Calculated properties

Q: What does DFT (r2SCAN) give for CuZn2MnS4 in I-42m?
A: The d ln μ/d ln V of the magnetic moment μ is 0.52 and the bulk modulus is 74.9 GPa.